Calculated properties

Calculations on ZrCrP (space group Pnma) with DFT-PBEsol yield a bulk modulus B of 182 GPa.
With DFT-r2SCAN, we obtain for BaSr$_{3}$Pd (space group No. 107) a bulk modulus B of 15 GPa.
With SevenNet-l3i5+D3(BJ) (machine-learned potential), we obtain for cubic perovskite BaSiO3 (space group Pm-3m) a bulk modulus B of 203 GPa.
With PET-MAD-S 1.6 (machine-learned potential), we obtain for Li2CaAg2As2 (space group R-3m) a bulk modulus B of 50 GPa.
Calculations on ZrTaSiGe (space group No. 47) with MACE-MPA-0 (machine-learned potential) yield a bulk modulus B of 147 GPa.
Calculations on Sc$_{2}$MnFeIr$_{2}$Al$_{2}$ (space group No. 115) with DFT-PBEsol yield a bulk modulus B of 157 GPa.
Calculations on ZrCo$_{5}$ (space group No. 65) with DFT-r2SCAN (remark: doubtful) yield a bulk modulus B of 176 GPa.
With MACE-MPA-0 (machine-learned potential), we obtain for Zr$_{3}$Hf$_{2}$TiGe$_{2}$P (space group No. 40) a bulk modulus B of 152 GPa.